DFT results

When the reaction N2* → 2 N* on Ru(10-15) is calculated with harmonic transition-state theory on rev-vdW-DF2 (remark: this method missed its lab check on barriers), the log10 of the forward rate constant in s⁻¹ (200 °C) is 7.3, the log10 of the forward rate constant in s⁻¹ (300 °C) is 8.3, the log10 of the forward rate constant in s⁻¹ (400 °C) is 9.0, the log10 of the backward rate constant in s⁻¹ (300 °C, per site at unit coverages) is -2.5 and the log10 of the reaction probability per collision from the gas (300 °C) is -0.1.

We ran harmonic transition-state theory on RPBE//rev-vdW-DF2 on the decomposition step of surface-bound cyclic C(CCH2)CHCH(O)CHCHCH to cyclic C(CCH)CHCH(O)CHCHCH plus adsorbed H on Mo(111) and found that its log10 of the forward rate constant in s⁻¹ (200 °C) is 9.5, its log10 of the forward rate constant in s⁻¹ (300 °C) is 10.2, its log10 of the forward rate constant in s⁻¹ (400 °C) is 10.7 and its log10 of the backward rate constant in s⁻¹ (300 °C, per site at unit coverages) is 6.5.

We ran harmonic transition-state theory on RPBE//rev-vdW-DF2 on Si3H8(a) + F(a) → SiH3SiH2SiH2(a) + HF(a) on C54 TiSi2(111) (Si-terminated) and found that its log10 of the forward rate constant in s⁻¹ (200 °C, per site at unit coverages) is -3.1, its log10 of the forward rate constant in s⁻¹ (300 °C, per site at unit coverages) is -0.3, its log10 of the forward rate constant in s⁻¹ (400 °C, per site at unit coverages) is 1.6 and its log10 of the backward rate constant in s⁻¹ (300 °C, per site at unit coverages) is 5.6.

We ran harmonic transition-state theory on r²SCAN+rVV10//rev-vdW-DF2 on the reaction Hacac* → acac* + H* on Rh(211) (Hacac: acetylacetone (enol), acac: acetylacetonate) (remark: the same calculation in rev-vdW-DF2 missed its lab check on barriers; the slab's lower magnetic state isn't used) and found that its log10 of the forward rate constant in s⁻¹ (200 °C) is 7.0, its log10 of the forward rate constant in s⁻¹ (300 °C) is 8.1, its log10 of the forward rate constant in s⁻¹ (400 °C) is 8.9, its log10 of the backward rate constant in s⁻¹ (300 °C, per site at unit coverages) is 3.6 and its log10 of the reaction probability per collision from the gas (300 °C) is 0.0.

We ran harmonic transition-state theory on optB88-vdW//rev-vdW-DF2 on the reaction AlCpI2* → AlI2* + (Cp)* on Al-terminated Al3Ta(110) (remark: the same calculation in rev-vdW-DF2 missed its lab check on barriers) and found that its log10 of the forward rate constant in s⁻¹ (200 °C) is 8.0, its log10 of the forward rate constant in s⁻¹ (300 °C) is 8.8, its log10 of the forward rate constant in s⁻¹ (400 °C) is 9.4, its log10 of the backward rate constant in s⁻¹ (300 °C, per site at unit coverages) is 10.5 and its log10 of the reaction probability per collision from the gas (300 °C) is 0.0.

When the surface reaction WOBr3_ads → WOBr2_ads + Br_ads on single-crystal W(110) is calculated with harmonic transition-state theory on optB88-vdW//rev-vdW-DF2 (remark: the same calculation in rev-vdW-DF2 missed its lab check on barriers; a bond is so stretched that an adsorbate may be little more than its pieces; the barrier may be too low, as DFT didn't follow the whole path; the path may not begin at the reactant's pose; DFT didn't follow the whole path), the log10 of the forward rate constant in s⁻¹ (200 °C) is 11.2, the log10 of the forward rate constant in s⁻¹ (300 °C) is 11.4 and the log10 of the forward rate constant in s⁻¹ (400 °C) is 11.6.

When the surface reaction CH3O_ads → CH3_ads + O_ads on single-crystal Co(0001) is calculated with harmonic transition-state theory on r²SCAN+rVV10//rev-vdW-DF2 (remark: the same calculation in rev-vdW-DF2 missed its lab check on barriers), the log10 of the forward rate constant in s⁻¹ (200 °C) is -2.7, the log10 of the forward rate constant in s⁻¹ (300 °C) is 0.0, the log10 of the forward rate constant in s⁻¹ (400 °C) is 2.0 and the log10 of the backward rate constant in s⁻¹ (300 °C, per site at unit coverages) is -3.9.

We ran harmonic transition-state theory on RPBE//rev-vdW-DF2 on SiH2CH2CHCH2* → CH2CHCH2* + SiH2* on Si-terminated IrSi(011) (lattice parameters b < a < c) and found that its log10 of the forward rate constant in s⁻¹ (200 °C) is 9.0, its log10 of the forward rate constant in s⁻¹ (300 °C) is 9.9, its log10 of the forward rate constant in s⁻¹ (400 °C) is 10.6 and its log10 of the backward rate constant in s⁻¹ (300 °C, per site at unit coverages) is 7.5.

We ran harmonic transition-state theory on r²SCAN+rVV10//rev-vdW-DF2 on the elementary step CH3CHCH2* → CH3CHCH* + H* on β-Mo2N(001) (Mo/N termination) (remark: the same calculation in rev-vdW-DF2 missed its lab check on barriers) and found that its log10 of the forward rate constant in s⁻¹ (200 °C) is 8.5, its log10 of the forward rate constant in s⁻¹ (300 °C) is 9.3, its log10 of the forward rate constant in s⁻¹ (400 °C) is 9.9, its log10 of the backward rate constant in s⁻¹ (300 °C, per site at unit coverages) is 7.1 and its log10 of the reaction probability per collision from the gas (300 °C) is 0.0.

We ran harmonic transition-state theory on optB88-vdW//rev-vdW-DF2 on the elementary step CH3CCHCCH3* → CH3CCHCCH2* + H* at the Al/Ni-terminated (110) surface of NiAl (remark: the same calculation in rev-vdW-DF2 missed its lab check on barriers) and found that its log10 of the forward rate constant in s⁻¹ (200 °C) is 7.7, its log10 of the forward rate constant in s⁻¹ (300 °C) is 8.5, its log10 of the forward rate constant in s⁻¹ (400 °C) is 9.1 and its log10 of the backward rate constant in s⁻¹ (300 °C, per site at unit coverages) is 7.7.

When the reaction Ti(CH3NCH2)* → Ti* + CH3NCH2* on Si-terminated TiSi(210) (axes b < c < a) is calculated with harmonic transition-state theory on r²SCAN+rVV10//rev-vdW-DF2 (remark: the same calculation in rev-vdW-DF2 missed its lab check on barriers), the log10 of the forward rate constant in s⁻¹ (200 °C) is 0.6, the log10 of the forward rate constant in s⁻¹ (300 °C) is 2.8, the log10 of the forward rate constant in s⁻¹ (400 °C) is 4.4 and the log10 of the backward rate constant in s⁻¹ (300 °C, per site at unit coverages) is 9.2.

We ran harmonic transition-state theory on optB88-vdW//rev-vdW-DF2 on breakdown of AlH2(CH2CHCH2) already adsorbed on Al/Rh-terminated RhAl(110) into AlH2* and CH2CHCH2* (remark: the same calculation in rev-vdW-DF2 missed its lab check on barriers) and found that its log10 of the forward rate constant in s⁻¹ (200 °C) is 7.0, its log10 of the forward rate constant in s⁻¹ (300 °C) is 7.6, its log10 of the forward rate constant in s⁻¹ (400 °C) is 8.1, its log10 of the backward rate constant in s⁻¹ (300 °C, per site at unit coverages) is 8.0 and its log10 of the reaction probability per collision from the gas (300 °C) is 0.0.

We ran harmonic transition-state theory on optB88-vdW//rev-vdW-DF2 on the reaction SiF4* → SiF3* + F* on Si-terminated hexagonal MoSi2(10-11) (remark: the same calculation in rev-vdW-DF2 missed its lab check on barriers) and found that its log10 of the forward rate constant in s⁻¹ (200 °C) is 1.6, its log10 of the forward rate constant in s⁻¹ (300 °C) is 3.4, its log10 of the forward rate constant in s⁻¹ (400 °C) is 4.6, its log10 of the backward rate constant in s⁻¹ (300 °C, per site at unit coverages) is 1.8 and its log10 of the reaction probability per collision from the gas (300 °C) is -9.2.

When the surface reaction CCH2OH_ads → CCHOH_ads + H_ads on single-crystal Ir(111) is calculated with harmonic transition-state theory on RPBE//rev-vdW-DF2, the log10 of the forward rate constant in s⁻¹ (200 °C) is 6.4, the log10 of the forward rate constant in s⁻¹ (300 °C) is 7.4, the log10 of the forward rate constant in s⁻¹ (400 °C) is 8.1 and the log10 of the backward rate constant in s⁻¹ (300 °C, per site at unit coverages) is 6.2.

When breakdown of CHOH already adsorbed on Co/Si-terminated CoSi2(110) into CH* and OH* is calculated with harmonic transition-state theory on RPBE//rev-vdW-DF2, the log10 of the forward rate constant in s⁻¹ (200 °C) is 4.3, the log10 of the forward rate constant in s⁻¹ (300 °C) is 5.7, the log10 of the forward rate constant in s⁻¹ (400 °C) is 6.8 and the log10 of the backward rate constant in s⁻¹ (300 °C, per site at unit coverages) is -4.7.

When the surface step H2* + Cl* → HCl* + H* over Si-terminated WSi2(112) (tetragonal phase) is calculated with harmonic transition-state theory on r²SCAN+rVV10//rev-vdW-DF2 (remark: the same calculation in rev-vdW-DF2 missed its lab check on barriers), the log10 of the forward rate constant in s⁻¹ (200 °C, per site at unit coverages) is -2.5, the log10 of the forward rate constant in s⁻¹ (300 °C, per site at unit coverages) is -0.5, the log10 of the forward rate constant in s⁻¹ (400 °C, per site at unit coverages) is 0.9 and the log10 of the backward rate constant in s⁻¹ (300 °C, per site at unit coverages) is 8.4.

When the reaction TaBr* → Ta* + Br* on N-terminated ε-TaN(10-11) is calculated with harmonic transition-state theory on optB88-vdW//rev-vdW-DF2 (remark: the same calculation in rev-vdW-DF2 missed its lab check on barriers), the log10 of the forward rate constant in s⁻¹ (200 °C) is 6.6, the log10 of the forward rate constant in s⁻¹ (300 °C) is 7.7, the log10 of the forward rate constant in s⁻¹ (400 °C) is 8.4 and the log10 of the backward rate constant in s⁻¹ (300 °C, per site at unit coverages) is 11.1.

We ran harmonic transition-state theory on r²SCAN+rVV10//rev-vdW-DF2 on the reaction CH2C(CH)CH2* → CH2C(C)CH2* + H* on Al-terminated RuAl(100) (remark: the same calculation in rev-vdW-DF2 missed its lab check on barriers; the barrier may be too low, as DFT didn't follow the whole path) and found that its log10 of the forward rate constant in s⁻¹ (200 °C) is 0.3, its log10 of the forward rate constant in s⁻¹ (300 °C) is 2.6, its log10 of the forward rate constant in s⁻¹ (400 °C) is 4.1 and its log10 of the backward rate constant in s⁻¹ (300 °C, per site at unit coverages) is 7.1.

When the reaction Ti(CH3)Cl3* + AlH3* → Ti(CH3)Cl2* + AlH3Cl* on Al-terminated γ-TiAl(110) is calculated with harmonic transition-state theory on rev-vdW-DF2 (remark: this method missed its lab check on barriers), the log10 of the forward rate constant in s⁻¹ (200 °C, per site at unit coverages) is 0.8, the log10 of the forward rate constant in s⁻¹ (300 °C, per site at unit coverages) is 3.0 and the log10 of the forward rate constant in s⁻¹ (400 °C, per site at unit coverages) is 4.6.

When the reaction Ni(CH2CHCH2)(Cp)* → Ni(CH2CHCH2)* + (Cp)* on Ni/Si-terminated NiSi(111) is calculated with harmonic transition-state theory on r²SCAN+rVV10//rev-vdW-DF2 (remark: the same calculation in rev-vdW-DF2 missed its lab check on barriers; DFT didn't follow the whole path), the log10 of the forward rate constant in s⁻¹ (200 °C) is 9.1, the log10 of the forward rate constant in s⁻¹ (300 °C) is 9.8, the log10 of the forward rate constant in s⁻¹ (400 °C) is 10.3, the log10 of the backward rate constant in s⁻¹ (300 °C, per site at unit coverages) is -12.0 and the log10 of the reaction probability per collision from the gas (300 °C) is 0.0.